First-principles data

PBE+D3(BJ) run on NaAgB2Se4 (I422) finished: computed smallest direct gap = 1.311 eV
HSE06@PBE run on CO2 (Fddd) finished: computed smallest direct gap = 7.673 eV
r2SCAN meta-GGA run on SnSb2Se2Te2, sheet, +1.6% uniaxial strain along a shortest lattice vector finished: computed smallest direct gap = 0.533 eV
vdW-DF-cx run on Ge5SiN8 (I-4), +4.5% shear strain between [100] and [001] finished: computed smallest direct gap = 1.911 eV